Simulation summary

* hcp Ru(0001) on both sides of 3.5 Si atoms per nm², listed from the bottom up, close-packed rows parallel: LAK + Landauer transport (remark: the same calculation in r2SCAN missed its lab check on sharp joins of pure metals; an idealized interface) RA product 0.453 fΩ m², ⟨R⟩, average electron reflection probability 43.6 %, Landauer G/A 0.9632 ×10¹⁵ S/m²
* the fcc Cu(111) / 7 atomic planes of Ta-terminated rock-salt TaN(111) / fcc Cu(111) junction, listed from the bottom up, matched at 13:9:13 surface cells, strained by up to 1.5%, each crystal's close-packed rows turned from the last one's by 14° then 14°, the two leads aligned: PBEsol + Landauer transport (remark: the same calculation in r2SCAN missed its lab check on sharp joins of pure metals; an idealized interface) RA product 2.08 fΩ m², ⟨R⟩, average electron reflection probability 69.8 %, Landauer G/A 0.3361 ×10¹⁵ S/m²
* the Σ3 (111)[1-10] symmetric tilt grain boundary (coherent twin) in fcc Rh: PBEsol + Landauer transport (remark: the same calculation in r2SCAN missed its lab check) RA product 0.0775 fΩ m², ⟨R⟩, average electron reflection probability 14.6 %, Landauer G/A 1.878 ×10¹⁵ S/m²
* asymmetric 26.5° grain boundary (7 -12 4)/(-13 -6 2) (Σ19) in CsCl-type NiAl: LAK + Landauer transport (remark: the same calculation in r2SCAN missed its lab check on pure metals' clean boundaries; a form of nearly equal energy has another resistance) RA product 0.489 fΩ m², R̄ (incident from (7 -12 4) grain) 34.2 %, R̄ (incident from (-13 -6 2) grain) 32.7 %, Landauer G/A 0.6843 ×10¹⁵ S/m²